DFT results

Ga substituting for Hg in HgZnSe2 (R3m) (under -1% of biaxial strain in the (0001) plane ({111} on the underlying cubic axes), 1 in 7) was studied in LDA (remark: doubtful: it includes the strain energy of another functional's geometry), where its substitution energy equals -0.3 eV.